Simulation summary

According to PBEsol, the Ta$_{Cr}$ defect in KLiCrO$_{4}$ [I-4, no. 82] (substituted fraction x = 1/4) (remark: doubtful: the cell's symmetry or starting geometry may have kept it from a lower structure) has a highest spin moment of any atom of 0.208 Bohr magnetons.
According to HSE06, the (0 0 1) face of orthorhombic UB$_{2}$C (8.1 Å thin film) has a calculated electronic band gap of 0.00 eV. In experiments on bulk UB2C (β, rhombohedral, R-3m), the band gap is 0 eV (a metal, no gap).
According to r²SCAN, K$_{5}$Na$_{3}$O$_{4}$ [Imm2, no. 44] has an electron effective mass m* of 0.40 m₀.
At the rVV10 level, a freestanding sheet of TaGaOCl4 [C2] (1 layer) shows an ionization energy of 7.32 eV.